Simulation summary

1. Cu2GaAl2 [P-3m1, no. 164]: DFT (PBEsol) incompressibility 109 GPa
2. HfZr2SSe5 [Cm, no. 8]: PET-OMAD-S+D3(BJ) (machine-learned potential) incompressibility 44 GPa
3. BeMg3S4 [P-43m, no. 215]: DFT (PBEsol) incompressibility 66 GPa
4. Li2H4O2BrI [Pmm2]: DFT (LDA) incompressibility 29 GPa
5. CuGaS2 [P6_3/mmc, no. 194]: DFT (PBEsol) incompressibility 77 GPa [measured: CuGaS2 (gallite, I-42d): bulk modulus = 96 GPa (isothermal, static compression)]
6. Zn3SeTe2 [Pmm2]: DFT (PBEsol) incompressibility 54 GPa
7. BaInGeH [P3m1, no. 156]: HISS incompressibility 45 GPa
8. NaLi2P [R3m, no. 160]: DFT (PBEsol) incompressibility 26 GPa
9. AgIn5 [P4/mmm, no. 123]: DFT (PBEsol) incompressibility 50 GPa
10. Hf2ZrSe4S2 [Cm]: PET-MAD-S 1.6 (machine-learned potential) incompressibility 44 GPa
11. LiFeF4 [Cmmm, no. 65]: DFT (PBEsol) incompressibility 58 GPa
12. Sr3NiO4 [R-3c]: rigid-ion Morse (force field) incompressibility 73 GPa
13. SrCaAg4S4 [C2/m]: PET-OMAD-S+D3(BJ) (machine-learned potential) incompressibility 74 GPa
14. Ba2ScBiO6 [R-3, no. 148]: hybrid DFT (HSE06) (remark: doubtful: the cell is unstable against strain in DFT) incompressibility 140 GPa
15. FrRb2Ag3Bi2 [R-3m, no. 166]: DFT (PBEsol) incompressibility 18 GPa
16. PbAt2 [P63mc]: rVV10 incompressibility 18 GPa